{"compound": "ordered Ga0.5Al0.5As0.5Sb0.5", "space_group": "R3m, rhombohedral", "system": "(10-10) biaxial strain, ε = -2%", "method": "DFT-PBE", "energy relative to the unstrained cell [meV/atom]": 8.076, "mean in-plane stress, positive in tension [GPa]": -2.481}
{"compound": "Bi2Mg2Sr", "space_group": "P-3m1, trigonal", "system": "uniaxial strain ε = +1.2% along [11-20]", "method": "PET-OMAD-S+D3(BJ) (machine-learned potential)", "energy relative to the unstrained cell [meV/atom]": 0.683, "uniaxial stress, positive in tension [GPa]": 0.637}
{"compound": "ordered CsSnCl1.5Br1.5", "space_group": "P-4m2, tetragonal", "system": "uniaxial strain ε = +1.2% along [100]", "method": "DFT (LDA)", "energy relative to the unstrained cell [meV/atom]": 0.489, "uniaxial stress, positive in tension [GPa]": 0.447}
{"compound": "rutile TiO2", "space_group": "P42/mnm", "system": "+1.5% biaxial strain in the (100) plane", "method": "rigid-ion Morse (force field)", "energy relative to the unstrained cell [meV/atom]": 5.879, "mean in-plane stress, positive in tension [GPa]": 5.907}
{"compound": "tsumoite (BiTe)", "system": "strained +1.5% in shear between [0001] and [1-100]", "method": "MACE-MPA-0+D3(BJ) (machine-learned potential)", "energy relative to the unstrained cell [meV/atom]": 0.648, "shear stress [GPa]": 0.406}
{"compound": "monoclinic SnCu2S3", "system": "(001) biaxial strain, ε = -2%", "method": "DFT-PBE", "energy relative to the unstrained cell [meV/atom]": 6.965, "mean in-plane stress, positive in tension [GPa]": -2.627}
{"compound": "Al7P3As2Sb2", "space_group": "R3m", "system": "-3% biaxial strain in the (0001) plane", "method": "DFT-PBEsol", "energy relative to the unstrained cell [meV/atom]": 20.46, "mean in-plane stress, positive in tension [GPa]": -4.345}
{"compound": "ordered W0.5Mo0.5GeSi", "space_group": "Amm2, orthorhombic", "system": "(001) biaxial strain, ε = +2%", "method": "PET-OMAD-S (machine-learned potential)", "energy relative to the unstrained cell [meV/atom]": 14.40, "mean in-plane stress, positive in tension [GPa]": 7.915}
{"compound": "ordered Mg0.25Zn0.75O", "space_group": "Amm2, orthorhombic", "system": "uniaxial strain ε = -1.6% along [010]", "method": "vdW-DF-cx", "energy relative to the unstrained cell [meV/atom]": 0.909, "uniaxial stress, positive in tension [GPa]": -1.599}
{"compound": "Ca3Hg2", "space_group": "P4/mbm", "system": "-0.75% biaxial strain in the (110) plane", "method": "DFT-PBE", "energy relative to the unstrained cell [meV/atom]": 0.508, "mean in-plane stress, positive in tension [GPa]": -0.372}
{"compound": "Sn2Cu2Ni3Co", "space_group": "Pm, monoclinic", "system": "+2.4% biaxial strain in (010), no Poisson relaxation", "method": "MACE-MPA-0 (machine-learned potential)", "energy relative to the unstrained cell [meV/atom]": 14.07, "mean in-plane stress, positive in tension [GPa]": 6.549}
{"compound": "SnPb4Se5", "space_group": "R-3m, rhombohedral", "system": "(0001) biaxial strain, ε = -0.5%", "method": "GFN1-xTB (tight binding)", "energy relative to the unstrained cell [meV/atom]": 0.343, "mean in-plane stress, positive in tension [GPa]": -0.434}
{"compound": "rhombohedral perovskite GaLaO3", "system": "(0001) biaxial strain, ε = -1.5%", "method": "DFT-PBEsol", "energy relative to the unstrained cell [meV/atom]": 6.537, "mean in-plane stress, positive in tension [GPa]": -5.790}
{"compound": "NiPdPtFe", "space_group": "P2/m, monoclinic", "system": "ε = +4.5% along [100], all other strain components zero", "method": "PET-OMat-S (machine-learned potential)", "energy relative to the unstrained cell [meV/atom]": 20.62, "uniaxial stress, positive in tension [GPa]": 7.412}
{"compound": "ordered Ga0.875Al0.125N", "space_group": "P3m1, trigonal", "system": "(0001) biaxial strain, ε = -2%", "method": "MACE-MPA-0 (machine-learned potential)", "energy relative to the unstrained cell [meV/atom]": 11.83, "mean in-plane stress, positive in tension [GPa]": -8.490}
{"compound": "rock-salt PbTe", "system": "(111) biaxial strain, ε = +1.6%", "method": "DFT (LDA)", "energy relative to the unstrained cell [meV/atom]": 3.280, "mean in-plane stress, positive in tension [GPa]": 1.008}